| compound | space group | case | method | result |
|---|---|---|---|---|
| (02-21)-oriented Ti1 W7 surface | R-3m | - | r2SCAN+rVV10 | work function φ 4.2 eV |
| Ruddlesden-Popper Ba2SnO4 | I4/mmm | - | Boltzmann equation in r2SCAN | fraction of the phonon thermal conductivity carried by interband tunneling at 300 K (r2SCAN BTE) 3.51 %; κL,max/κL,min (r2SCAN, 300 K) 1.33; minimum over directions of the r2SCAN lattice thermal conductivity (LTC) at 300 K 4.99 W/mK; average frequency-normalised phonon broadening at 300 K at the r2SCAN level 2.3 %; average lattice thermal conductivity at 300 K from the Boltzmann transport equation with r2SCAN 6.09 W/mK |
| In2 K2 Te3 | C2/m | - | r2SCAN+rVV10 | modulus of rigidity 12 GPa; Young's modulus (Y) 30 GPa |
| K2Ca2Si2O7 | P-31m | (10-10) surface | r2SCAN | ionization potential 4.0 eV |
| Sc6MnBi2 | P-62m | (11-21) surface, no spin | PBEsol | E_surf 1.3 J/m^2 |
| MnNbCl6 | P-31c | u: 6.0, double counting: following, bands: pbesol, kelvin: 600 | PBEsol+DMFT at 600 K with U = 6 eV, paramagnetic | gap in the paramagnetic DMFT spectral function 0.5 eV; largest persistent on-site moment along one axis in the paramagnetic DMFT solution 4.85 Bohr magnetons; largest DMFT instantaneous on-site magnetic moment (z component) 4.86 Bohr magnetons |
| Au1 K3 Te1 | Cmcm | - | r2SCAN | volume per atom 40 A^3/atom |
| Li1 Se2 Tb1 | R-3m | - | r2SCAN | formation enthalpy -2.0 eV per atom |
| Bi1 O3 Zn1 | R3 | - | r2SCAN+rVV10 | modulus of rigidity 38 GPa; Young's modulus (Y) 104 GPa |
| Cu3PTe2S2 | Pmn21 | - | r2SCAN | ρ_calc 5.31 g/cm3; energy relative to competing phases 106 meV/atom; cohesive energy (E_coh) 3.31 eV per atom |
| Hf3 Zn5 | Cmcm | - | r2SCAN+rVV10 | plasma frequency ωp along a 3.65 eV; plasma frequency ωp along b 3.26 eV; intraband plasma frequency for c-axis polarisation 3.34 eV; largest principal value of the plasma frequency tensor 3.65 eV |
| Nb2Mo | I4/mmm | - | r2SCAN+rVV10 | width of the photon-energy range with indefinite permittivity 0.00 eV; chroma in the L*a*b* color space 3; lightness L* 81; CIELAB a* 2; colour coordinate b* -2; minimum plasma energy over polarizations 6.67 eV |
| B4 Mn1 V1 W2 | Imm2 | - | r2SCAN | total magnetic moment per atom 0.0 μB per atom |
| Cu5O2(AsO4)2 | P-1 | - | r2SCAN+U, with HSE06's ε∞ | highest optical phonon frequency for q → 0 including the nonanalytic term 896 cm⁻¹ |
| Mg3 O5 Si1 | P6_3mc | - | r2SCAN | max. principal κL (300 K, BTE, r2SCAN) 2.18 W/mK |
| C1 N7 Ta8 | Fm-3m | - | r2SCAN | volume per atom 11 A^3/atom |